DFT results

Task: estimate the r²SCAN+rVV10 result for Ba2ScAg3Bi4 (space group P-4m2, no. 115).
Answer: logarithmic volume derivative of the magnetic moment -2.42 and bulk modulus of elasticity 48.7 GPa

Task: estimate the r²SCAN+rVV10 result for YSnSe (space group I4/mmm, no. 139).
Answer: spectral reflectance R(λ) at 450 nm 41 %, spectral reflectance R(λ) at 550 nm 33 %, spectral reflectance R(λ) at 633 nm 47 % and spectral reflectance R(λ) at 650 nm 50 %

Task: estimate the DFT-r2SCAN result for SrAl7 (space group Fm-3m, no. 225).
Answer: C_abs/V of a small sphere in water (400–700 nm) 5.5 μm²/μm³ and C_abs/V of a small sphere in water (700–1350 nm) 2.1 μm²/μm³

Task: estimate the r²SCAN+rVV10 result for PbUTaS6 (space group P-31c, no. 163).
Answer: atomic volume 25.2 Å³ per atom

Task: estimate the DFT-r2SCAN result for Ti3Al (space group Pm-3n).
Answer: partial DOS of Ti 3d states at EF per eV and Ti atom 0.99 and partial DOS of Al 3p states at EF per eV and Al atom 0.24

Task: estimate the DFT-r2SCAN result for Hf3Pd2Zn4 (space group C2/m, no. 12).
Answer: density of states at the Fermi energy 0.50 per eV per atom

Task: estimate the DFT-r2SCAN result for LaAgSbO (space group P4/nmm, no. 129).
Answer: avg. Bader vol. (La) 20.8 Å³, avg. Bader vol. (Ag) 20.3 Å³, avg. Bader vol. (Sb) 34.7 Å³ and avg. Bader vol. (O) 13.8 Å³

Q: What does r²SCAN+rVV10 give for BaCoZnP (space group P4/nmm, no. 129)?
A: The spontaneous magnetization is 0.067 T and the spin polarization at EF is 24 %.

Q: What does r²SCAN+rVV10 give for KGdTeSe (space group R3m, no. 160)?
A: The magnitude of CQ(Gd) is 65.9 MHz, the highest Gd NQR frequency is 33.0 MHz, the electric field gradient Vzz at Te is 1.85 ×10²¹ V/m², the EFG asymmetry (Te) is 0.01, the electric field gradient Vzz at Se is -1.05 ×10²¹ V/m² and the EFG asymmetry (Se) is 0.03.

Q: What does DFT-r2SCAN give for LaCu4Ga (space group Cmmm, no. 65)?
A: The number of 5d electrons per lanthanum atom in filled states is 2.5, the barycentre of the filled part of the La 5d band referenced to the Fermi energy is -2.46 eV, the number of 4f electrons per lanthanum atom in filled states is 0.2, the barycentre of the filled part of the La 4f band referenced to the Fermi energy is -2.27 eV, the number of 3d electrons per copper atom in filled states is 9.7 and the barycentre of the filled part of the Cu 3d band referenced to the Fermi energy is -3.12 eV.

Task: estimate the r²SCAN+rVV10 result for 1T-PdS2 (space group P-3m1).
Answer: closest Pd–S contact distance 2.39 Å

Q: What does DFT-r2SCAN give for Ba3Ga2Ge4 (space group C2/m, no. 12)?
A: The real part of the dielectric constant at a wavelength of 633 nm is 9.7 and the imaginary permittivity ε″ at 633 nm is 12.

Task: estimate the DFT-r2SCAN result for Cu2ZrGa (space group P6_3/mmc, no. 194).
Answer: formation energy from the elements -0.37 eV atom⁻¹

Q: What does DFT-r2SCAN give for ScPd2 (space group C2/m)?
A: The spectral reflectance R(λ) at 450 nm is 47 %, the spectral reflectance R(λ) at 550 nm is 48 %, the spectral reflectance R(λ) at 633 nm is 50 % and the spectral reflectance R(λ) at 650 nm is 50 %.

Task: estimate the r²SCAN shifted to the HSE06 gap result for CaIn2F6 (space group C2/c, no. 15).
Answer: refractive index at 589 nm for light polarized along a 1.70, refractive index n along [010] at λ = 589 nm 1.71 and index of refraction at 589 nm for light polarized perpendicular to the ab-plane 1.93

Task: estimate the r²SCAN+rVV10 result for PbGaO2Cl (space group P2_1/m, no. 11).
Answer: number of 6s electrons per lead atom in filled states 1.8, Pb 6s-band center vs. VBM (occupied states) -5.34 eV, number of 6p electrons per lead atom in filled states 1.0, Pb 6p-band center vs. VBM (occupied states) -2.47 eV, number of 4s electrons per gallium atom in filled states 0.6 and Ga 4s-band center vs. VBM (occupied states) -5.78 eV